Computed values

Within HSE06 (relaxed in HSE06), F on O's site in amorphous InGaZnO4 of low density (5.24 g/cm³) (at an O site originally bonded to Zn at 1.86 Å, Zn at 1.89 Å, In at 2.05 Å) (remark: a learned potential made the glass; not checked against measurements; one site in one model) is found to have a Fermi level, counted upwards from the conduction band minimum, at which the ion takes two electrons and parts into a neutral O vacancy and a distant ion (charge +1) of 0.25 eV.
Cl on O's site in amorphous Ga-Zn oxide (Ga:Zn = 1:2) (at an O site originally bonded to Ga at 1.86 Å, Ga at 1.88 Å, Zn at 1.96 Å) was studied in HSE06 (relaxed in HSE06) (remark: a learned potential made the glass; not checked against measurements; one site in one model; includes a lasting rearrangement of the glass), where its Fermi level, counted upwards from the conduction band minimum, at which the ion takes two electrons and parts into a neutral O vacancy and a distant ion (charge +1) equals 0.00 eV.
Within DD-PBE0, F on O's site in amorphous In-Ga-Zn oxide (In:Ga:Zn = 4:1:1) (at an O site originally bonded to Ga at 1.82 Å, In at 2.11 Å, In at 2.17 Å) (remark: a learned potential made the glass; not checked against measurements; one site in one model) is found to have a Fermi level, counted upwards from the conduction band minimum, at which the ion takes two electrons and parts into a neutral O vacancy and a distant ion (charge +1) of 0.37 eV.
Within r²SCAN, F_O in amorphous In-Ga-Zn-O (In:Ga:Zn = 1:3:2) (O site originally coordinated by two Ga at 1.84 and 1.85 Å and one Zn at 1.99 Å) (remark: a learned potential made the glass; not checked against measurements; one site in one model; it settled at another place or with other bonds) is found to have a Fermi level, counted upwards from the conduction band minimum, at which the ion takes two electrons and parts into a neutral O vacancy and a distant ion (charge +1) of 0.58 eV.
Cl_O in amorphous In-Ga-Zn-O (In:Ga:Zn = 2:1:2) (first shell of the O site before the defect is introduced: Ga at 1.80 Å, Zn at 1.96 Å, In at 2.10 Å) was studied in r²SCAN (remark: a learned potential made the glass; not checked against measurements; one site in one model), where its Fermi level, counted upwards from the conduction band minimum, at which the ion takes two electrons and parts into a neutral O vacancy and a distant ion (charge +1) equals 0.70 eV.
F_O in amorphous In-Ga-Zn-O (In:Ga:Zn = 5:1:6) (O site, d(In–O) = 2.14, 2.20, 2.21 Å in the defect-free cell) was studied in HSE06 (relaxed in HSE06) (remark: a learned potential made the glass; not checked against measurements; one site in one model), where its Fermi level, counted upwards from the conduction band minimum, at which the ion takes two electrons and parts into a neutral O vacancy and a distant ion (charge +1) equals 0.54 eV.
F_O in amorphous In-Ga-Zn-O (In:Ga:Zn = 2:1:1) (O site, original bond lengths 1.98 Å (Zn) and 2.07, 2.15, 2.28 Å (In)) was studied in HSE06 (relaxed in HSE06) (remark: a learned potential made the glass; not checked against measurements; one site in one model), where its Fermi level, counted upwards from the conduction band minimum, at which the ion takes two electrons and parts into a neutral O vacancy and a distant ion (charge +1) equals 0.47 eV.
amorphous gallium zinc oxide (1:1 Ga:Zn) with one O replaced by Cl (O site originally coordinated by two Ga at 1.85 and 1.89 Å and one Zn at 1.97 Å) was studied in r²SCAN (remark: a learned potential made the glass; not checked against measurements; one site in one model), where its Fermi level, counted upwards from the conduction band minimum, at which the ion takes two electrons and parts into a neutral O vacancy and a distant ion (charge +1) equals 0.20 eV.
Cl on O's site in amorphous In-Ga-Zn oxide (In:Ga:Zn = 1:3:6) (at an O site originally bonded to Ga at 1.83 Å, Zn at 2.04 Å, In at 2.13 Å) was studied in r²SCAN (remark: a learned potential made the glass; not checked against measurements; one site in one model), where its Fermi level, counted upwards from the conduction band minimum, at which the ion takes two electrons and parts into a neutral O vacancy and a distant ion (charge +1) equals 0.75 eV.
Within HSE06 (relaxed in HSE06), Cl on O's site in amorphous In-Ga-Zn oxide (In:Ga:Zn = 2:3:1) (at an O site originally bonded to Ga at 1.83 Å, In at 2.01 Å, In at 2.33 Å) (remark: a learned potential made the glass; not checked against measurements; one site in one model) is found to have a Fermi level, counted upwards from the conduction band minimum, at which the ion takes two electrons and parts into a neutral O vacancy and a distant ion (charge +1) of -0.39 eV.
Within r²SCAN, F_O in amorphous In-Ga-Zn-O (In:Ga:Zn = 3:1:2) (O site, d(In–O) = 2.09, 2.10, 2.15 Å in the defect-free cell) (remark: a learned potential made the glass; not checked against measurements; one site in one model) is found to have a Fermi level, counted upwards from the conduction band minimum, at which the ion takes two electrons and parts into a neutral O vacancy and a distant ion (charge +1) of 0.94 eV.